SiMe3F adsorbed on Si(111), with one H on each top Si atom, intact molecule, surface coverage 0.87 nm^-2 by ωB97M-V//r²SCAN+rVV10 (remark: not checked against measurements) => binding energy to the surface (negative if bound) -0.32 eV
low-density amorphous InGaZnO4 (4.75 g/cm³), In atom (neighbours O at 2.07, 2.09, 2.09, 2.11 and 2.26 Å; nearest metal Ga at 3.34 Å; 2.65 Å from the defect) at interstitial H (charge +1; as a hydroxyl; nearest metals In at 2.5 Å, In at 2.5 Å, Zn at 2.6 Å, In at 2.7 Å and In at 2.7 Å) by LAK on r²SCAN geometries (remark: such values missed their lab check, which had only other elements; a learned potential made the glass) => ¹¹⁵In quadrupolar coupling constant C_Q 221 MHz, quadrupolar asymmetry 0.47